DFT results

- a-InGaZnO (In:Ga:Zn = 4:1:1), In atom (neighbours O at 2.05, 2.05, 2.23 and 2.32 Å; H at 1.86 Å; nearest metal In at 3.14 Å; 1.86 Å from the defect) at an O vacancy holding two H (charge +2; as one H on metal and a hydroxyl; the missing O was bonded to 4 In; nearest metals In at 2.1 Å, In at 2.2 Å, In at 2.3 Å, In at 2.7 Å and In at 3.6 Å): r2SCAN ΔSCF (remark: not checked against measurements; a learned potential made the glass; includes a lasting rearrangement of the glass; without the cell's charged background, about 0.2 eV higher per unit of positive charge) In 3d core-level shift (CLS) from the mean In binding energy in the pristine film 0.45 eV
- SiCl$_3$F* -> SiCl$_2$F* + Cl* on PtSi(011) with Si termination, in the b < a < c setting: r2SCAN+rVV10//rev-vdW-DF2 (remark: the same calculation in rev-vdW-DF2 missed its lab check) E$_a$ from the adsorbed reactant 0.44 eV, TS energy vs. gas-phase reactant 0.01 eV
- a-SiO$_2$ with 4.1 Si-CH$_3$ groups/nm², etch step (*O)3Si(CH3) + HF(g) + HF(g) → (*O)3SiF + CH4(g) + HF(g) (HF replacing CH3, with a second HF as the proton's relay), initial coordination shell of the reacting Si: 3 O at 1.62, 1.64 and 1.67 Å plus 1 C at 1.85 Å, scissile bond 1.85 Å, supercell area 1.45 nm²: HSE06-D3(BJ)//r2SCAN+rVV10 with a CCSD(T) cluster correction (remark: r2SCAN+rVV10 missed its lab check on barriers; may include the release of crowding strain; one patch of a glass that a learned potential made; one site of one small amorphous model) activation energy from the adsorbed state 2.67 eV, saddle-point energy relative to the separated-reactant asymptote 1.90 eV, reverse activation barrier with respect to the adsorbed final state 3.95 eV
- gas-phase oxidative addition of HI to RhCl(CO)$_2$ to form RhHClI(CO)$_2$: PW6B95-D3(BJ)//ωB97X-D3(BJ) (remark: the same calculation in ωB97M-V missed its lab check on transition metals' reaction enthalpies) ΔH$_r$(T = 298 K) -72.8 kJ mol⁻¹
- gas-phase reaction Ti(OMe)4 → Ti(OMe)3 + OMe: ωB97M(2)//PBE0-D3(BJ) (remark: not checked against measurements) bond dissociation enthalpy (BDE) at 298 K 390.0 kJ mol⁻¹
- SiHCH$_2$CHCH$_2$(a) → CH$_2$CHCH$_2$(a) + SiH(a), CoSi(100), Co/Si termination: optB88-vdW//rev-vdW-DF2 (remark: not checked against measurements) ΔE$_{rxn}$ (species adsorbed separately) 0.29 eV
- Sr + Pd system (two neutral atoms in free space), spin treatment: unrestricted, state: lowest found: scalar-relativistic r2SCAN N↑ − N↓ at 1.4 Å separation 0.00, N↑ − N↓ at 1.5 Å separation 0.00, N↑ − N↓ at 1.6 Å separation 0.00, N↑ − N↓ at 1.8 Å separation 0.00, N↑ − N↓ at 2 Å separation 0.00, N↑ − N↓ at 2.2 Å separation 0.00
- surface reaction N$_2$H$_4$(ads) + Br(ads) → NH$_2$NH(ads) + HBr(ads) on Mo(111): rev-vdW-DF2 (remark: this method missed its lab check) activation energy relative to the separately adsorbed reactants 1.56 eV
- HCl adsorbed at the Ni-terminated (100) face of δ-Ni$_2$Si, with axes b < a < c: detailed balance with unit sticking on optB88-vdW//rev-vdW-DF2 (remark: the same calculation in rev-vdW-DF2 missed its lab check on binding energies; some starts fell apart, so it may be short-lived) base-10 logarithm of the desorption rate constant in s⁻¹ at 200 °C 9.5, base-10 logarithm of the desorption rate constant in s⁻¹ at 300 °C 10.2, base-10 logarithm of the desorption rate constant in s⁻¹ at 400 °C 10.7
- H$_2$F$_3$⁻-mediated Si–Ge bond scission in the SiGe model cluster Si(GeH$_3$)(OH)$_2$-GeH$_3$ in water, plus 3 explicit H2O, etchant conc. 1 M, proceeding associatively: r2SCAN-D4/SMD//B3LYP-D4 (remark: this method missed its lab check; the change with temperature is unreliable; ωB97M-V's barriers for Ge and SiGe are far above those from measured etch rates) log₁₀(k$_{TST}$/s⁻¹) per bond (80 °C, [etchant] = 1 M) 4.8
- adsorbed CH$_2$CHC on Si-terminated Mo$_3$Si(110): optB88-vdW//rev-vdW-DF2 (remark: the same calculation in rev-vdW-DF2 missed its lab check) energy of formation from CH$_4$(g) and H$_2$(g) 2.98 eV
- gas-phase reaction TaF4(OSiMe3) → TaF4 + OSiMe3: r2SCAN-D4//PBE0-D3(BJ) (remark: not checked against measurements) bond dissociation enthalpy (BDE) at 298 K 509.6 kJ mol⁻¹
- Ti substituting for Si at the coincidence interface of C54 TiSi2(001) with Ta-terminated WC-type TaN(0001), a single antisite atom per 1.38 nm², 7:19 in-plane cell ratio, misoriented by 4.2°, TaN strained -1.2%/-1.8%, shortest axis taken as a and longest as c: r²SCAN (remark: this method missed its lab check; an idealized interface, with no sites tried inside the TaN; the host has moments that may be an artifact; the conductor would break within itself first) Rice–Wang change in the work of separation per antisite atom on the TiSi$_2$ fracture surface (negative if embrittling) -0.62 eV, ΔW$_{sep}$, antisite on the TiSi$_2$ fracture surface, per unit area -0.07 J/m2
- bare Cu(111), HfI4 adsorbed on a full inhibitor layer of acetic acid (bound by AcOH → C2H3O2* + ½ H2; 6.7 per nm²), 1.48 nm² cell, gas at 10 Pa: transition-state theory on r2SCAN+rVV10 (remark: not checked against measurements; with estimated vibrations) common logarithm of the fraction of sites occupied by the intact molecule at equilibrium at 250 °C, disregarding reactions -10.6
- Ge-I, substitutional nickel (Ni$_{Ge}$): r2SCAN with HSE06 band edges (remark: an unsure finite-size correction; spin-orbit coupling matters here, and is left out; less sure for a partly filled d or f shell; this method missed its lab check) acceptor ionization energy (1−/0) 0.28 eV, E$_c$ − ε(1−/0) 0.48 eV; vs observed: Ge (Fd-3m): defect level above the valence band = 0.223 eV (for Ni, single acceptor, substitutional, 0/-, DLTS), defect level below the conduction band = 0.31 eV (for Ni, acceptor)
- gaseous MoF4, name: molybdenum tetrafluoride: binary-encounter-Bethe (BEB) theory on Hartree-Fock orbitals with an ωB97M-V threshold (remark: not checked against measurements; Hartree-Fock's electronic state may differ from DFT's) ⟨σ$_{ion}$ v⟩ for Maxwellian electrons at kT_e = 2 eV 6e-17 m³/s, ⟨σ$_{ion}$ v⟩ for Maxwellian electrons at kT_e = 3 eV 5.2e-16 m³/s, ⟨σ$_{ion}$ v⟩ for Maxwellian electrons at kT_e = 5 eV 4.2e-15 m³/s, ⟨σ$_{ion}$ v⟩ for Maxwellian electrons at kT_e = 10 eV 3e-14 m³/s
- adsorbed CH$_3$CH$_2$CH$_2$C on Rh(111): RPBE//rev-vdW-DF2 (remark: the same calculation in rev-vdW-DF2 missed its lab check) energy of formation from CH$_4$(g) and H$_2$(g) 3.28 eV
- diamond cubic Si (space group Fd-3m), C on Si's site next to interstitial Cu, net spin 1 μB at charge 0 and 0 μB at charge -1, in a metastable form at charge 0: DD-r2SCAN (remark: one charge is never the lowest (negative U); the pair isn't bound at some charges) mass-weighted displacement ΔQ between charge states 0 and -1 9.41 amu^½ Å, maximum atomic displacement between charge states 0 and -1 1.00 Å
- β-Ga$_2$O$_3$, nickel atom occupying a gallium lattice site (Ni$_{Ga}$), 6-coordinate Ga site, mean Ga–O bond length 2.00 Å, spin-only moments 0 μB (charge +1) and 1 μB (charge 0): DD-r2SCAN (remark: a lower electronic state was found; such barriers missed their lab check, and real ones can be far lower) Marcus activation energy for electron capture by the defect in charge state +1 2.20 eV
- gaseous SiHMe3: PBE0-D3(BJ) magnitude of the dipole moment 0.59 D, HOMO level -8.54 eV, calculated HOMO-LUMO energy gap 8.36 eV, zero-point correction 311.5 kJ mol⁻¹, S°(298 K) 331 J/(mol K), harmonic wavenumber of the strongest infrared band 911 cm⁻¹
- zinc blende BP, yttrium atom occupying a boron lattice site (Y$_{B}$), charge q = 0, with off-site relaxation of Y, n$_{def}$ = 1×10²⁰ cm⁻³: HSE06 (partly with r2SCAN force constants) + T-matrix and Boltzmann transport (remark: the same calculation in r2SCAN missed its lab check; from a small supercell, whose images affect the defect strongly) avg. phonon-defect relaxation rate 1/τ$_{def}$ (f = 1.5 THz) 0.76 ns⁻¹, avg. phonon-defect relaxation rate 1/τ$_{def}$ (f = 2 THz) 7.1 ns⁻¹, avg. phonon-defect relaxation rate 1/τ$_{def}$ (f = 3 THz) 39 ns⁻¹, avg. phonon-defect relaxation rate 1/τ$_{def}$ (f = 4 THz) 160 ns⁻¹, avg. phonon-defect relaxation rate 1/τ$_{def}$ (f = 6 THz) 130 ns⁻¹, avg. phonon-defect relaxation rate 1/τ$_{def}$ (f = 8 THz) 170 ns⁻¹
- NbCl$_5$ + SiH$_2$Cl$_2$ → Nb(SiHCl$_2$)Cl$_4$ + HCl (silylation, gas phase): ωB97X-D3(BJ) entropy of activation at 298 K with respect to the free reactants (singlet channel, 1 bar standard state) -170.1 J/(mol K), zero-point vibrational energy contribution to the enthalpy of activation from separated reactants along the singlet path -4.1 kJ mol⁻¹
- tetragonal (P4mm) PbTiO$_3$(001) sandwiched between SrO-terminated SrVO$_3$(001) electrodes under short-circuit conditions, film: 17 cation layers, termination: TiO$_2$, electrodes: SrVO$_3$ (cubic perovskite) strained to the film, model: abrupt single-domain: RPBE on r2SCAN+rVV10 geometries (remark: the same calculation in r2SCAN+rVV10 missed its lab check; sensitive to spin; carriers spilled into the film in r2SCAN+rVV10, so barriers and fields reflect a pinned band edge, not the interface; includes any change in the interface's bonding) change in electron barrier height on polarisation reversal (pointing away from the electrode minus towards it) 1.21 eV
- gaseous CoFCl⁺, quintet, cation of: chlorofluorocobalt: ωB97X-D3(BJ) interatomic distance d(Co-F) 1.676 Å, interatomic distance d(Co-Cl) 2.013 Å, Cl–Co–F valence angle 180 deg